We ran DFT (PBE) on the pyrite-type zinc diselenide (110) surface (4.5 Å thick) and found that its conduction band minimum below the vacuum level is 4.28 eV.
We ran PBE+D3(BJ) on trigonal Tl2Ga2Se3Te (space group P3m1) and found that its length of lattice vector a is 4.020 angstrom and its lattice constant c is 16.33 angstrom.
We ran DFT (PBEsol) on N(O) (next to 2 Ti) in tetragonal Ba2NbTiO6 (space group P4/mmm) (site fraction 1/24) and found that its length of lattice vector a is 5.708 angstrom, its lattice constant c is 4.047 angstrom, its doped-site bond distance d_avg, averaged over the 2 nearest neighbours is 1.939 angstrom and its change in cell volume per atom is 0.275 %.
We ran DFT (LDA) on orthorhombic Sn2S3Se (space group Pmc2_1) and found that its enthalpy of formation is -0.56 eV/atom.
We ran DFT (PBEsol) on the (001) surface of HfTiO4 (space group P2/c) (7.6 Å film) and found that its ⟨dNN⟩ is 1.938 angstrom, its slab thickness d between the centres of the outermost atoms is 5.986 angstrom and its shortest interatomic distance d_min is 1.878 angstrom.
When rhombohedral ZnCdSn2O6 (space group R3) is calculated with DFT (PBEsol), the theoretical energy band gap is 1.19 eV.
We ran DFT (PBEsol) on monoclinic PdPt3S3Te (space group Pm) and found that its theoretical highest occupied to lowest unoccupied eigenvalue gap is 0.038 eV.
We ran DFT (LDA) on neutral P(i) in rhombohedral GaP (gallium monophosphide) (space group R-3m) (supercell size: 28 atoms) (remark: doubtful) and found that its total magnetization of the cell is 0.257 Bohr magnetons and its highest spin moment of any atom is 0.031 Bohr magnetons.
When orthorhombic Ti3MoN2 (space group Imm2) is calculated with PET-OMAD-S (machine-learned potential), the atomic volume is 12.1 Å3/atom.
We ran DFT (r2SCAN) on a (101) slab of tetrataenite (NiFe) (10.1 Å thick) and found that its theoretical energy band gap is 0.00 eV.
When Cr(Nb) in trigonal WNbS2Se2 (space group P3m1) (site fraction 1/4) is calculated with DFT (LDA), the N(E) within ~0.4 eV of EF is 0.361 states/eV per atom, the total magnetization of the cell is 0.011 Bohr magnetons and the highest spin moment of any atom is 0.008 Bohr magnetons.
When neutral v(Si) (next to 3 Mo, 5 Si and 2 W) in orthorhombic W2MoSi6 (space group Fmmm) (27-atom host supercell, chemical potentials taken from the elemental phases) is calculated with DFT (PBE), the formation energy is 2.65 eV.